Simulation summary

We ran vdW-DF-cx on the point defect Au_Cu in CuAgCo2 (space group I4/mmm) (1 out of 9) and found that its density of states N(E) averaged over approximately EF ± 0.4 eV is 1.159 states/eV per atom, its spin polarization near the Fermi level is -74.07 %, its net spin magnetisation per cell is 30.2 μ_B and its maximum atom-resolved spin moment is 1.686 μ_B.